Simulation summary

compound & symmetry & method & remark & result \\
\hline
KLaS$_2$(0001)/SrBr$_2$(110) stack & - & r²SCAN+rVV10 with HSE06 band edges & - & valence band offset (KLaS$_2$ relative to SrBr$_2$) 0.909 eV; conduction band offset (KLaS$_2$ relative to SrBr$_2$) -1.15 eV \\
InGaN (37.5% In)/GaN heterojunction grown on ZnO(0001) & - & HSE06 with spin–orbit coupling & this method failed a lab check: barrier for holes & valence band offset (In$_{0.375}$Ga$_{0.625}$N relative to GaN) 0.301 eV \\
bilayer CuI & - & r²SCAN+rVV10 & this method failed a lab check: normal stiffness & out-of-plane interlayer force constant per unit area 44.9 GPa/nm \\
Si$_3$Ge(110) [diamond structure (100)]/ZnO(11$\bar{2}$0) stack & - & r²SCAN+rVV10 with HSE06 band edges & - & valence band offset (Si$_3$Ge relative to ZnO) 2.18 eV; conduction band offset (Si$_3$Ge relative to ZnO) 0.487 eV \\
V(110)/ZnAl$_2$O$_4$(110) interface & - & r²SCAN+rVV10 with HSE06 band edges & this method failed a lab check: a barrier's change between two metals on one substrate & n-type Schottky barrier 1.57 eV; p-type Schottky barrier 4.47 eV \\
Fm-3m Ir(110) on C2/m Zn2V2O7(021) & - & r²SCAN+rVV10 with HSE06 band edges & this method failed a lab check: a barrier's change between two metals on one substrate & n-type Schottky barrier 0.269 eV; p-type Schottky barrier 3.18 eV \\
Fm-3m CoSi2(111) on P-3m1 TiS2(0001) & - & r²SCAN+rVV10 with HSE06 band edges & this method failed a lab check: a barrier's change between two metals on one substrate & n-type Schottky barrier 0.236 eV; p-type Schottky barrier 0.379 eV \\
Fm-3m Ag(100) on R-3m CaCN2(01-12) & - & r²SCAN+rVV10 with HSE06 band edges & this method failed a lab check: a barrier's change between two metals on one substrate & n-type Schottky barrier 2.65 eV; p-type Schottky barrier 2.21 eV \\
AgNbO3/K0.5Ag0.5Ta0.75Sb0.25O3 on K0.5Ag0.5Ta0.75Sb0.25O3(001) & - & a dielectric-dependent hybrid with spin–orbit coupling & - & valence band offset (AgNbO$_3$ relative to K$_{0.5}$Ag$_{0.5}$Ta$_{0.75}$Sb$_{0.25}$O$_3$) 0.756 eV; calculated energy gap of AgNbO$_3$ 2.28 eV; calculated energy gap of K$_{0.5}$Ag$_{0.5}$Ta$_{0.75}$Sb$_{0.25}$O$_3$ 3.87 eV \\
MgO(100)/HgCdTe$_2$(001) [zincblende (100)] stack & - & r²SCAN+rVV10 with HSE06 band edges & - & valence band offset (MgO relative to HgCdTe$_2$) -1.23 eV; conduction band offset (MgO relative to HgCdTe$_2$) 5.03 eV \\
orthorhombic SrGeSe$_2$ & Pnma & r²SCAN+rVV10 & - & V/N 28.1 Å³ per atom \\
Cu(100)/CoF$_2$(100) stack & - & r²SCAN+rVV10 & - & shortest interfacial contact distance 2.02 angstrom; interfacial dipole shift -0.998 eV \\
amorphous Mg$_2$Nb$_2$O$_7$/GaN interface & - & dielectric-dependent PBE0 & a learned potential made the glass & calculated gate dielectric bandgap 5.68 eV \\
Fm-3m Pt(111) on P63/mmc Ti2GaC(0001) & - & r²SCAN+rVV10 & - & work of separation W$_{sep}$ 6.28 J/m^2; shortest interfacial contact distance 2.46 angstrom; Φ(Pt) − Φ(Ti$_2$GaC) 0.957 eV \\
Fd-3m SrPd2(110) on P-4m2 InGaP2(112) [zincblende (110)] & - & r²SCAN+rVV10 & - & shortest interfacial contact distance 2.31 angstrom; interfacial dipole shift -1.01 eV \\
BaHI(001)/WSe$_2$(0001) stack & - & r²SCAN+rVV10 with HSE06 band edges & - & valence band offset (BaHI relative to WSe$_2$) -0.975 eV; conduction band offset (BaHI relative to WSe$_2$) 1.10 eV \\
rhombohedral Mg$_5$Ta$_3$N$_8$ & R$\bar{3}$m & DFT (r2SCAN) & - & bulk modulus 212 GPa \\
Ni(111)/YOF(0001) interface & - & r²SCAN+rVV10 with HSE06 band edges & this method failed a lab check: a barrier's change between two metals on one substrate & n-type Schottky barrier 2.92 eV; p-type Schottky barrier 3.73 eV \\
Na$_2$Se(110)/hexagonal CdS(11$\bar{2}$0) stack, coincidence cell 3 & - & r²SCAN+rVV10 with HSE06 band edges & - & valence band offset (Na$_2$Se relative to CdS) 0.406 eV; conduction band offset (Na$_2$Se relative to CdS) 1.16 eV \\
Fm-3m Na2O(110) on Fd-3m MgSc2S4(110) & - & r²SCAN+rVV10 & - & work of separation W$_{sep}$ 1.04 J/m^2; shortest interfacial contact distance 1.86 angstrom; interfacial dipole shift -0.549 eV \\
SrWO$_4$(001)/LiBr(100) stack & - & r²SCAN+rVV10 with HSE06 band edges & - & valence band offset (SrWO$_4$ relative to LiBr) -1.51 eV; conduction band offset (SrWO$_4$ relative to LiBr) -1.69 eV \\
Fm-3m TiN(100) on Pn-3m Ag2O(100) & - & r²SCAN+rVV10 with HSE06 band edges & this method failed a lab check: a barrier's change between two metals on one substrate & n-type Schottky barrier -0.0213 eV; p-type Schottky barrier 1.05 eV \\
WSe$_2$(0001)/YN(100) stack & - & r²SCAN+rVV10 & - & work of separation W$_{sep}$ 0.506 J/m^2; shortest interfacial contact distance 3.21 angstrom; interfacial dipole shift 0.520 eV \\
SrNb$_2$O$_6$(010)/CaF$_2$(110) stack & - & r²SCAN+rVV10 & - & work of separation W$_{sep}$ 0.877 J/m^2; shortest interfacial contact distance 2.24 angstrom; interfacial dipole shift 0.867 eV \\
TiO$_2$(101) (I4$_1$/amd)/AlInAs$_2$(100) [zincblende (110)] stack & - & r²SCAN+rVV10 with HSE06 band edges & - & valence band offset (TiO$_2$ relative to AlInAs$_2$) -2.46 eV; conduction band offset (TiO$_2$ relative to AlInAs$_2$) -0.265 eV \\
Fm-3m Al(100) on P4/mmm TiAlN2(110) [rock salt (100)], fit 3 & - & r²SCAN+rVV10 & - & work of separation W$_{sep}$ 1.28 J/m^2; shortest interfacial contact distance 2.07 angstrom; Φ(Al) − Φ(TiAlN$_2$) 1.90 eV \\
TlInS$_2$(0001)/tetragonal PbTiO$_3$(100) stack, coincidence cell 2 & - & r²SCAN+rVV10 & - & work of separation W$_{sep}$ 0.280 J/m^2; shortest interfacial contact distance 2.89 angstrom; interfacial dipole shift -0.224 eV \\
Ba$_3$MgNb$_2$O$_9$(0001)/CdP$_2$(110) stack & - & r²SCAN+rVV10 with HSE06 band edges & - & valence band offset (Ba$_3$MgNb$_2$O$_9$ relative to CdP$_2$) -1.92 eV; conduction band offset (Ba$_3$MgNb$_2$O$_9$ relative to CdP$_2$) 0.218 eV \\
NbIr$_3$(111)/TaSb$_2$(10$\bar{1}$) stack & - & r²SCAN+rVV10 & - & work of separation W$_{sep}$ 2.42 J/m^2; shortest interfacial contact distance 2.57 angstrom; Φ(NbIr$_3$) − Φ(TaSb$_2$) 0.455 eV \\
YZn(110)/CaO(100) interface & - & r²SCAN+rVV10 with HSE06 band edges & this method failed a lab check: a barrier's change between two metals on one substrate & n-type Schottky barrier 0.971 eV; p-type Schottky barrier 4.34 eV \\
Pnma Cr3C(010) on Fm-3m PtSn2(111) & - & r²SCAN+rVV10 & - & work of separation W$_{sep}$ 3.19 J/m^2; shortest interfacial contact distance 2.56 angstrom; Φ(Cr$_3$C) − Φ(PtSn$_2$) 0.294 eV \\
2D heterostructure CH/CdI$_2$ & - & HSE06 with r²SCAN's spin-orbit shift & - & calculated energy gap of CdI$_2$ 3.12 eV; calculated energy gap of CH 4.32 eV \\